Computed values

At the r2SCAN+rVV10 level, Zn(NO3)2 in R3 shows a bulk modulus B of 40 GPa.
At the r2SCAN+rVV10 level, C14H14F2N2NiO10S2 in P-1 shows a principal component of the electric field gradient at the nitrogen site of 6.61 ×10²¹ V/m², a nitrogen electric field gradient (EFG) asymmetry parameter of 0.52, a size of the N NMR quadrupolar coupling C_Q of 3.27 MHz, a N NQR frequency ν_NQR (highest line) of 2.87 MHz, a principal component of the electric field gradient at the nickel site of 3.95 ×10²¹ V/m² and a nickel electric field gradient (EFG) asymmetry parameter of 0.57.
At the r2SCAN+rVV10 level, C4H10HgS2 in C2/c shows a mean Bader effective charge Q_B of Hg of 0.57 e, a mean Bader effective charge Q_B of C of -0.04 e, a mean Bader effective charge Q_B of H of 0.02 e and a mean Bader effective charge Q_B of S of -0.32 e.
At the r2SCAN+rVV10 shifted to the HSE06 gap level, YInCl4 in C2/c shows a long-wavelength refractive index of 1.92, an electronic contribution to the dielectric constant of 3.69, a refractive index at 589 nm of 1.98, a long-wavelength birefringence of 0.046, a 589 nm birefringence of 0.052 and an Abbe value of 21.
At the DFT-r2SCAN level, La4SnSi in P21/m shows an average atomic basin volume of lanthanum from Bader analysis of 27.8 Å³, an average atomic basin volume of tin from Bader analysis of 43.3 Å³ and an average atomic basin volume of silicon from Bader analysis of 33.3 Å³.
At the DFT-r2SCAN level, Ta4Ge2C in Pbam shows a number of 5d electrons per tantalum atom in filled states of 4.0, an occupied Ta 5d band center relative to the Fermi level of -2.86 eV, a number of 4s electrons per germanium atom in filled states of 1.3, an occupied Ge 4s band center relative to the Fermi level of -9.55 eV, a number of 4p electrons per germanium atom in filled states of 2.9 and an occupied Ge 4p band center relative to the Fermi level of -3.71 eV.
According to r2SCAN+U, Ba5Cr5O14 in C2/m has an effective hole mass parallel to a of 8.2 m0 and a m_h* along b of 11 m0.
According to r2SCAN+U, ordered PuBr0.5Cl1.5 in C2/m has a saturation magnetic polarisation J_s of 0.69 T.
According to DFT-r2SCAN, PdPt2Au in R-3m has an intensity reflection coefficient at 450 nm of 65 %, an intensity reflection coefficient at 550 nm of 69 %, an intensity reflection coefficient at 633 nm of 72 % and an intensity reflection coefficient at 650 nm of 73 %.
According to DFT-r2SCAN, LaClF2 in Cmcm has a size of the Cl NMR quadrupolar coupling C_Q of 10.6 MHz, a Cl NQR frequency ν_NQR (highest line) of 5.92 MHz, a principal component of the electric field gradient at the fluorine site of -2.83 ×10²¹ V/m² and a fluorine electric field gradient (EFG) asymmetry parameter of 0.26.
At the r2SCAN shifted to the HSE06 gap level, SrPu2O8 in C2/m shows a refractive index for 589 nm light polarised at an angle of 45° to the a-axis of 2.02, a refractive index (589 nm, 33° from c) of 2.12 and a refractive index n_b at 589 nm of 2.68.
According to r2SCAN+U, KAg2NpCl8 in P-1 has a formation energy per atom of -1.47 eV/atom.
At the DFT-r2SCAN level, Hf3Mo2Zn in Cmmm shows a plasma frequency of 4.75 eV, a root-mean-square Fermi velocity of 4.35 ×10⁵ m/s, a ρλ of 10.0 ×10⁻¹⁶ Ω m², a plasma frequency along the direction where it is lowest of 3.97 eV, an ω_p,max of 5.88 eV and a ρλ product along the best axis of 6.43 ×10⁻¹⁶ Ω m².
According to DFT-r2SCAN, CaMgZn17 in R3m has a 400–700 nm absorption cross section per volume of a sphere in water in the small-particle limit of 7.8 μm²/μm³ and a 700–1350 nm absorption cross section per volume of a sphere in water in the small-particle limit of 2.7 μm²/μm³.
At the DFT-r2SCAN level, FeIr5In4 in P4/mmm shows a ρλ along the worst axis of 37.7 ×10⁻¹⁶ Ω m².
At the DFT-r2SCAN level, NiRh7 in Fm-3m shows an imaginary part of the interband dielectric function at 0.5 eV of 122, an imaginary part of the interband dielectric function at 0.75 eV of 76, an imaginary part of the interband dielectric function at 1 eV of 60, an imaginary part of the interband dielectric function at 1.25 eV of 50, an imaginary part of the interband dielectric function at 1.5 eV of 45 and an imaginary part of the interband dielectric function at 2 eV of 27.